First-principles data

Hf2TiAl3 [P63/mmc], (10-10) surface, 9.2 Å film
functional: HSE06
remark: doubtful: it includes the strain energy of another functional's geometry
surface formation energy: 1.8 J/m²

Nb4Ti(100) surface [C2/m, monoclinic], 20.2-Å-thick slab
functional: PBEsol
workfunction: 3.8 eV

Co3Fe2Mn(010) surface [Cmmm, orthorhombic], 12.0-Å-thick slab
functional: r2SCAN
mean nearest-neighbour (NN) spacing: 2.429 angstrom
film thickness t from the outermost nuclear positions: 11.30 angstrom
min. internuclear distance: 2.366 angstrom

SbTeBr [P3m1, trigonal]
functional: AFQMC
atomization energy per atom: 2.589 eV per atom

Na3WO3F3 [R3]
functional: PBEsol
m_e*: 2.43 m₀

Mn4MgO8 [C2, monoclinic]
functional: r2SCAN
calculated largest energy gap near the Fermi level: 1.006 eV
calculated HOMO-LUMO gap: 1.006 eV

KHI2 [I4/mcm, tetragonal]
functional: vdW-DF3-opt1
ΔH_f: -1.0 eV per atom

pyrite-type GeN2 [Pa-3, cubic], Re_Ge center, 1/8 substitution
functional: DD-PBE0
remark: doubtful
calculated largest energy gap near the Fermi level: 1.129 eV

AlPt9La3B2 [P-3m1, trigonal]
functional: BEEF-vdW
average DOS within approximately ±0.4 eV of the Fermi level: 0.351 states/eV per atom

Ga4Co3Mn(110) surface [P4/mmm, tetragonal], 7.9-Å-thick slab
functional: HSEsol
remark: doubtful
workfunction: 4.4 eV

WV4(10-11) surface [R-3m, rhombohedral], 10.6-Å-thick slab
functional: HSE06
remark: doubtful: it includes the strain energy of another functional's geometry
surface formation energy: 2.9 J/m²

Al2Ga2In3P7 [R3m, rhombohedral], neutral In_Ga center (site 2 of 2), 42-atom host supercell, chemical potentials taken from the elemental phases
functional: AM05
remark: doubtful: it includes the strain energy of another functional's geometry
formation energy: 0.3 eV

ZnNiRhSc [F-43m, cubic], Fe_Ni center, 1/8 substitution
functional: PET-OMat-S (machine-learned potential)
substitutional energy: 1.2 eV

Zn4Pd5Ta(110) surface [P4/mmm, tetragonal], 4.0-Å-thick slab
functional: PBEsol
surface formation energy: 1.8 J/m²

Zr2TaMoC4 [R3m], (11-20) surface, 6.4 Å film
functional: HISS
average DOS within approximately ±0.2 eV of the Fermi level: 0.285 states/eV per atom

ZrHf2Co6Si6 [Fmmm, orthorhombic], Bi_Si center (site 2 of 2), 1/18 substitution
functional: r2SCAN
unit-cell edge length a: 5.276 angstrom
b lattice parameter: 9.680 angstrom
unit-cell parameter c: 15.82 angstrom
average of the 5 shortest interatomic distances from the doping site: 2.471 angstrom
relative variation of the volume per atom: 2.514 %

CuNiRu2(110) surface [P4/mmm, tetragonal], 9.0-Å-thick slab
functional: r²SCAN+rVV10
workfunction: 4.9 eV

trirutile VTa2O6, Ga_V center, 1/4 substitution
functional: r2SCAN
remark: not the ground state; doubtful: the moment doesn't fit the electron count, so bands are partly filled on this k-mesh
calculated largest energy gap near the Fermi level: 0.285 eV
calculated HOMO-LUMO gap: 0.000 eV

NiRhP(10-10) surface [P-62m, hexagonal], 20.4-Å-thick slab
functional: HSE06
remark: doubtful: it includes the strain energy of another functional's geometry
surface formation energy: 1.8 J/m²

Al3ZnY4(110) surface [P4/mmm, tetragonal], 10.0-Å-thick slab
functional: r2SCAN
average DOS within approximately ±0.2 eV of the Fermi level: 0.513 states/eV per atom

Au3Ca2Sr(110) surface [P4/mmm, tetragonal], 12.9-Å-thick slab
functional: HSE06
average DOS within approximately ±0.2 eV of the Fermi level: 0.604 states/eV per atom

WV6Ge [Pm-3, cubic], Zr_W center, 1/4 substitution
functional: r²SCAN+rVV10
substitutional energy: 1.2 eV

GaZr4PN2 [P-6m2, hexagonal]
functional: HSE06
average DOS within approximately ±0.2 eV of the Fermi level: 0.249 states/eV per atom

NbFrF6(11-20) surface [R-3, rhombohedral], 4.1-Å-thick slab
functional: TM
electron affinity χ: 3.6 eV

Ni4Sr2GeSi(10-10) surface [P-3m1, trigonal], 7.0-Å-thick slab
functional: r2SCAN
mean nearest-neighbour (NN) spacing: 2.455 angstrom
film thickness t from the outermost nuclear positions: 5.612 angstrom
min. internuclear distance: 2.284 angstrom

Ni3MnMg2 [P6_3/mmc, hexagonal], neutral Mn_Ni center, 36-atom host supercell, chemical potentials taken from the elemental phases
functional: HSE06
remark: doubtful: it includes the strain energy of another functional's geometry
formation energy: 0.8 eV

Sn2Ni2NbY [R3m, rhombohedral], neutral Sn_i center, 24-atom host supercell, chemical potentials taken from the elemental phases
functional: PBEsol
formation energy: 2.4 eV

Ba3Mg5ZnSb6 [P31m]
functional: r2SCAN
harmonic mean of the directional hole effective masses: 0.245 m₀
enthalpy of mixing ΔH_mix from the P-3m1 end members BaZn2Sb2 and BaMg2Sb2: 4.899 meV atom⁻¹

AuCuCs2Cl6(100) surface [I4/mmm, tetragonal], 14.2-Å-thick slab
functional: PBEsol
surface formation energy: 0.1 J/m²

Bi2VTi4(100) surface [I4/mcm, tetragonal], 10.4-Å-thick slab
functional: PBEsol
surface formation energy: 1.5 J/m²

SnCuCoSc [F-43m, cubic], Fe_Cu center, 1/8 substitution
functional: r²SCAN+rVV10
substitutional energy: 0.3 eV

PtPdGe [P6_3mc, hexagonal], Al_Ge center, 1/12 substitution
functional: HSE06
remark: doubtful: it includes the strain energy of another functional's geometry
substitutional energy: -1.0 eV